Calculated properties

1. RbPrHP3O10 [P-1]: r2SCAN 44 component of the elastic stiffness tensor in Voigt notation 20.2 GPa, 55 component of the elastic stiffness tensor in Voigt notation 24.9 GPa, 66 component of the elastic stiffness tensor in Voigt notation 24.7 GPa, 14 component of the elastic stiffness tensor in Voigt notation 4.7 GPa, 15 component of the elastic stiffness tensor in Voigt notation -3.7 GPa, 16 component of the elastic stiffness tensor in Voigt notation -3.4 GPa
2. Cs2Na2P2Se6 [C2/m]: r²SCAN+rVV10 shifted to the HSE06 gap theoretical blueshift of the absorption onset from the bandgap 0.66 eV, direct-transition absorption onset at α = 10 × 10⁴ cm⁻¹ 3.72 eV, direct absorption coefficient at 589 nm 0.00 per μm, maximum theoretical PV efficiency for a 0.5-micrometer-thick absorber (direct absorption only) 5.0 %
3. Y$_{5}$GeSe$_{4}$ [I4/m]: r2SCAN ε$_{2}$ at 0.5 eV excluding the intraband (Drude) term 15, ε$_{2}$ at 0.75 eV excluding the intraband (Drude) term 4.8, ε$_{2}$ at 1 eV excluding the intraband (Drude) term 2.3, ε$_{2}$ at 1.25 eV excluding the intraband (Drude) term 1.4, ε$_{2}$ at 1.5 eV excluding the intraband (Drude) term 1.2, ε$_{2}$ at 2 eV excluding the intraband (Drude) term 3.2
4. Sc$_{3}$Pt$_{2}$CuIn$_{3}$ [P$\bar{6}$2m]: r2SCAN Fermi-level DOS including spin-orbit effects 0.34 per eV per atom
5. LiNiTc$_{2}$O$_{8}$ [P$\bar{3}$m1]: r²SCAN+U d$_{NN}$(Tc–O) 1.69 Å, d$_{NN}$(Ni–O) 2.08 Å, d$_{NN}$(Li–O) 2.11 Å
6. TaNbGa$_{2}$ [Pmc2$_{1}$]: r2SCAN unscreened free-carrier plasma energy ħω_p 2.78 eV, smallest principal value of unscreened ħω_p 2.37 eV, ħω of the lowest plasmon 18.27 eV, solar energy absorption of an opaque layer 46 %, luminous transmittance of a 10 nm thick film 24 %, width of the energy range where the principal components of Re ε differ in sign 0.00 eV
7. YK₂RbF₆ [P2₁/c, monoclinic]: r2SCAN electron effective mass along an axis tilted 21 degrees from [101] 0.57 mₑ, electron effective mass along an axis tilted 13 degrees from [10$\bar{1}$] 0.58 mₑ, effective electron mass in the b direction 0.61 mₑ
8. Sr$_{2}$TeO$_{5}$ [Cmcm]: r²SCAN shifted to the HSE06 gap direct-transition absorption onset at α = 1 × 10⁴ cm⁻¹ 4.91 eV, theoretical blueshift of the absorption onset from the bandgap 0.96 eV, direct-transition absorption onset at α = 10 × 10⁴ cm⁻¹ 5.17 eV, direct absorption coefficient at 589 nm 0.00 per μm, maximum theoretical PV efficiency for a 0.5-micrometer-thick absorber (direct absorption only) 0.0 %
9. Ba$_{4}$RhO [Cmcm]: r2SCAN main component V$_{zz}$ of the EFG tensor at Rh -5.09 ×10²¹ V/m², quadrupole asymmetry parameter for rhodium 0.68, main component V$_{zz}$ of the EFG tensor at O -1.17 ×10²¹ V/m², quadrupole asymmetry parameter for oxygen 0.14, magnitude of the O quadrupole coupling constant 0.725 MHz, maximum oxygen nuclear quadrupole resonance (NQR) frequency 0.217 MHz
10. YMgRh$_{4}$Al$_{2}$ [P4/mmm]: r2SCAN V/N 15.2 Å³ per atom
11. WRh$_{2}$Pt [Amm2]: r2SCAN 11 component of the elastic stiffness tensor in Voigt notation 531 GPa, 12 component of the elastic stiffness tensor in Voigt notation 222 GPa, 13 component of the elastic stiffness tensor in Voigt notation 215 GPa, 22 component of the elastic stiffness tensor in Voigt notation 479 GPa, 23 component of the elastic stiffness tensor in Voigt notation 207 GPa, 33 component of the elastic stiffness tensor in Voigt notation 480 GPa
12. Zn$_{4}$OF$_{6}$ [P4$_{2}$/nmc]: r2SCAN D$_{calc}$ 5.45 g/cm³
13. Ta$_{3}$Te$_{4}$Se$_{2}$ [C2/m]: r²SCAN+rVV10 11 component of the elastic stiffness tensor in Voigt notation 41.5 GPa, 12 component of the elastic stiffness tensor in Voigt notation 24.1 GPa, 13 component of the elastic stiffness tensor in Voigt notation 22.3 GPa, 22 component of the elastic stiffness tensor in Voigt notation 98.5 GPa, 23 component of the elastic stiffness tensor in Voigt notation 23.4 GPa, 33 component of the elastic stiffness tensor in Voigt notation 114 GPa
14. CaLa$_{2}$O$_{2}$ [I4/mmm]: r²SCAN+rVV10 colour parameter L* 57, CIELAB a* 10, colour coordinate b* 23, CIELAB chroma C* 25
15. Na$_{6}$PtF$_{12}$ [P$\bar{1}$]: r2SCAN V/N 13.5 Å³ per atom
16. HfTiInC [P$\bar{6}$m2]: r2SCAN colour parameter L* 76, CIELAB a* -1, colour coordinate b* 4, CIELAB chroma C* 4
17. Mg4Zn2In [R-3m]: r2SCAN mean Mg Bader volume 8.4 Å3, mean Zn Bader volume 38.4 Å3, mean In Bader volume 34.5 Å3
18. Pt$_{5}$Cu$_{4}$Al [P4/mmm]: r2SCAN mean Pt Bader volume 18.2 Å3, mean Cu Bader volume 9.9 Å3, mean Al Bader volume 4.5 Å3
19. Ba$_{6}$BiSb$_{2}$Br$_{3}$ [C2/m]: r²SCAN+rVV10 main component V$_{zz}$ of the EFG tensor at Bi 14.2 ×10²¹ V/m², quadrupole asymmetry parameter for bismuth 0.02, magnitude of the Bi quadrupole coupling constant 145 MHz, maximum bismuth nuclear quadrupole resonance (NQR) frequency 24.1 MHz, main component V$_{zz}$ of the EFG tensor at Sb 6.04 ×10²¹ V/m², quadrupole asymmetry parameter for antimony 0.02
20. Ca$_{5}$LaPd$_{6}$ [Cmmm]: r2SCAN V/N 22.2 Å³ per atom
21. TiTa$_{2}$Se$_{4}$ [C2/m]: r2SCAN heat of formation -1.03 eV atom⁻¹
22. Lu$_{2}$O$_{3}$ [R$\bar{3}$c]: HSE06 theoretical energy band gap 5.90 eV [observed: Lu2O3 (cubic, Ia-3): band gap 5.8 eV]
23. Cs2LiMnCl6 [C2/m]: r²SCAN+U+rVV10 mean Mn spin moment together with the spin it induces in its surroundings 4 μB
24. Cs$_{2}$TlIrCl$_{6}$ [Fm$\bar{3}$m]: r²SCAN+rVV10 energy above hull (E$_{hull}$) 0.0 meV per atom, cohesive energy per atom 3.48 eV atom⁻¹, D$_{calc}$ 4.88 g/cm³, formation energy with SOC -1.528 eV atom⁻¹